{"compound": "SrCu2O2", "space_group": "I41/amd", "system": "-0.8% uniaxial strain along [110]", "method": "CHGNet 0.3.0 (machine-learned potential)", "mean atomic volume [Å3/atom]": 14.9}
{"compound": "Cr3Si-type Mo3Al", "method": "DFT (r2SCAN)", "maximum zone-centre vibrational frequency of the computational cell [cm⁻¹]": 353.1, "VRH Poisson's ratio": 0.271, "longitudinal sound velocity v_l (polycrystalline) [km s⁻¹]": 6.897, "transverse acoustic velocity v_T in polycrystalline form [km s⁻¹]": 3.868, "Debye temperature from elastic constants [K]": 517.9}
{"compound": "ScInO3", "space_group": "Pnma, #62", "method": "DFT (PBEsol)", "orientationally averaged electronic relative permittivity ε_r,∞": 4.958, "static refractive index n(0) averaged over directions": 2.227}
{"compound": "double perovskite Ba2ScNbO6", "system": "at 4 gigapascals", "method": "DFT (r2SCAN)", "lowest zone-centre optic mode frequency (negative when imaginary) [cm⁻¹]": 101.0, "directionally averaged lattice thermal conductivity κ_L at 300 K [W/mK]": 8.128, "directionally averaged lattice thermal conductivity at 300 K without isotope scattering [W/mK]": 8.155}
{"compound": "Na2ThP2", "space_group": "P-3m1, #164", "system": "+3% [0001] uniaxial strain", "method": "hybrid DFT (HSE06)", "calculated E_g (direct) [eV]": 2.256}
{"compound": "Si-III", "system": "at 2 gigapascals", "method": "SG4", "calculated electronic band gap [eV]": 0.00, "experiment": "Si (BC8, Ia-3) at ambient pressure: band gap 0.03 eV (direct)"}
{"compound": "PtGe4S2Se3", "space_group": "R3m, #160", "method": "PET-OMAD-S (machine-learned potential)", "lowest zone-centre optic mode frequency (negative when imaginary) [cm⁻¹]": -66.54}
{"compound": "Ti2NbV2Fe", "space_group": "C2/m, #12", "system": "biaxial ε_∥ = -1.5%, (100) plane", "method": "hybrid DFT (HSE06)", "mean atomic volume [Å3/atom]": 14.6}